Q: What does r2SCAN give for orthorhombic Zr2CuAs in #38?
A: The resistivity times mean free path along worst axis is 22.8 ×10⁻¹⁶ Ω m².

Task: estimate the r2SCAN result for tetragonal Sc4CON2 in #139.
Answer: interband ε2 (0.5 eV) 5.9, interband ε2 (0.75 eV) 4.9, interband ε2 (1 eV) 6.0, interband ε2 (1.25 eV) 7.1, interband ε2 (1.5 eV) 6.9 and interband ε2 (2 eV) 6.2

Task: estimate the r2SCAN+U+rVV10 result for trigonal CsW3Cl9 in #147.
Answer: field gradient Vzz (Cs) 2.42 ×10²¹ V/m², field gradient's asymmetry (Cs) 0.20, quadrupole coupling size (Cs) 0.200 MHz, highest NQR line (Cs) 0.043 MHz, field gradient Vzz (W) 11.7 ×10²¹ V/m² and field gradient's asymmetry (W) 0.79

Q: What does r2SCAN give for tetragonal BaIrGe3 in #107?
A: The states at the Fermi level per eV per atom of its element (Ba 5d) is 0.22, the states at the Fermi level per eV per atom of its element (Ir 5d) is 0.44, the states at the Fermi level per eV per atom of its element (Ge 4s) is 0.042 and the states at the Fermi level per eV per atom of its element (Ge 4p) is 0.26.